formula	space group	case	theory	remark	substitution energy [eV]
monoclinic IrP2	#14	substitutional Ni on the Ir site, 1 out of 12	vdW-DF-cx	doubtful: it includes the strain energy of another functional's geometry	1.60
orthorhombic Ca2PtPd3Si4	#21	substitutional Bi on the Si site (site 3 of 3), 1 out of 12	GGA-PBEsol	-	1.24
orthorhombic GaAlNAs	#17	substitutional Se on the As site, 1 out of 8	MS-PBEl	doubtful: it includes the strain energy of another functional's geometry	-0.79
monoclinic LaY2In3Te6	#12	substitutional Bi on the Te site (site 2 of 2), 1 out of 18	TM	doubtful: it includes the strain energy of another functional's geometry	1.47